Simulation summary

r²SCAN predicts that Al₂NiSc [Cmcm, orthorhombic] has a magnetic moment of 0.00 μB/atom.

r2SCAN+rVV10 predicts that FeRbSe₂ [C2/c, monoclinic] has a magnetic moment of 0.00 μB/atom.

r²SCAN gives MnNaB₂O₅ [C2/c, monoclinic] a magnetic moment of 0.00 μB/atom.

r²SCAN gives CoCuLa₂O₆ [R3̄, rhombohedral] a magnetic moment of 0.20 μB/atom.

r²SCAN predicts that BaMg₂P₂O₈ [R3̄, rhombohedral] has a magnetic moment of 0.00 μB/atom.

r²SCAN predicts that EuRhC2 [Amm2] (remark: the magnetic order is undecided) has a magnetic moment of 0.00 μB/atom.

r2SCAN+U predicts that NaV4O10 [P21/c] (remark: the magnetic order is undecided) has a magnetic moment of 0.00 μB/atom.

GGA-PBE predicts that MoNbBC [Cmcm, orthorhombic] has a magnetic moment of 0.00 μB/atom.

r²SCAN gives Au₃Tl₂KTe₃ [R3̄c, rhombohedral] a magnetic moment of 0.00 μB/atom.

GGA-PBE predicts that GdCs₅O₄ [Cm, monoclinic] has a magnetic moment of 0.70 μB/atom.

GGA-PBE gives A-type Gd₂O₃ a magnetic moment of 0.00 μB/atom.

r²SCAN predicts that TcP₂O₇ [C2/c, monoclinic] has a magnetic moment of 0.00 μB/atom.